First-principles data

An In atom (bonded to 6 O; 3.64 Å from the defect) at an O vacancy holding one H (charge -1; as H on metal; the missing O was bonded to 3 In and 1 Ga; nearest metals In at 1.7 Å, Ga at 2.2 Å, In at 2.2 Å, Ga at 2.5 Å and Ga at 3.5 Å) in amorphous In-Ga oxide (In:Ga = 2:1) was studied in r2SCAN meta-GGA (remark: such values missed their lab check, which had only other elements; a learned potential made the glass; metals trap two of the electrons, and in HSE06 such forms are almost never as stable as charge +1), where its ¹¹⁵In nuclear quadrupole coupling constant (C_Q) equals -79 MHz and its η (EFG) equals 0.73.